crystal & system & method & remark & activation barrier relative to the adsorbed state [eV] & TS energy relative to separated reactants [eV] \\
\hline
H/Si(110) (1 H on each first-layer Si) & reaction PH2(tBu) → PH(tBu)* + H* (opening one of the surface's Si-Si bonds; PH2(tBu) = (tert-butyl)phosphine), simulation cell cross-section 1.25 nm² & rev-vdW-DF2//r2SCAN+rVV10 & r2SCAN+rVV10 missed its lab check on barriers & 1.53 & 1.22 \\